Simulation summary

1. Hf2Co [Fd-3m], (331) surface, no spin: DFT-r2SCAN surface formation energy 2.09 J m-2
2. Cs2SiS3 [C2/m], (001) surface: DFT-r2SCAN surface formation energy 0.18 J m-2
3. Sr4Nb5O15 [C2/m], (20-1) surface: DFT-r2SCAN surface formation energy 1.32 J m-2
4. thorium aluminum silicide (Th2Al3Si) [Pmm2, No. 25], (102) slab: DFT-r2SCAN surface formation energy 1.15 J m-2
5. α-LiMgN [F-43m, No. 216], (110) slab: DFT-r2SCAN surface formation energy 1.33 J m-2
6. hafnium ruthenium antimonide (Hf6RuSb2) [P-62m, No. 189], (21-30) slab: DFT-r2SCAN surface formation energy 1.67 J m-2
7. titanium molybdenum silicide (Ti3Mo2Si3) [Amm2, No. 38], (011) slab: DFT-r2SCAN surface formation energy 2.30 J m-2
8. POBr3 [Pnma], (110) surface: r2SCAN+rVV10 surface formation energy 0.14 J m-2
9. CsHSeO4 [P21/c], (001) surface: DFT-r2SCAN surface formation energy 0.13 J m-2
10. L10 FePd, (201) slab: DFT-r2SCAN surface formation energy 1.92 J m-2
11. titanium oxide (Ti5O2) [C2/c, No. 15], (100) slab: DFT-r2SCAN surface formation energy 2.08 J m-2
12. intermetallic Rb3AuPb4 [Pmmn, No. 59], (110) slab: DFT-r2SCAN surface formation energy 0.19 J m-2
13. Ba3Nb2O2(PO4)4 [P-1, No. 2], (01-1) slab: r2SCAN+rVV10 (remark: perhaps lowered by a distortion) surface formation energy 0.55 J m-2
14. L21 Co2MnSn, (210) slab: DFT-r2SCAN surface formation energy 1.87 J m-2
15. Cd3SiO5 [P-43m, No. 215], (110) slab: DFT-r2SCAN surface formation energy 0.94 J m-2
16. strontium bismuth oxide (SrBi2O6) [P-31m, No. 162], (2-1-12) slab: DFT-r2SCAN surface formation energy 0.83 J m-2